Computed values

r²SCAN+rVV10 predicts that an unsupported 6-cation-layer Hf$_{0.5}$Zr$_{0.5}$O$_{2}$ ($\bar{1}$11) slab cleaved from the monoclinic P21/c phase (Hf and Zr in alternate planes, bare, doped with 1 Ti for Hf per 44 Å² cell, dopants in the middle layers) (remark: not checked against measurements) has a mean doping-induced bond-vector change in cation layer 1 from the surface, averaged over both faces of 0.01 Å, a mean doping-induced bond-vector change in cation layer 2 from the surface, averaged over both faces of 0.03 Å and a mean doping-induced bond-vector change in cation layer 3 from the surface, averaged over both faces of 0.05 Å.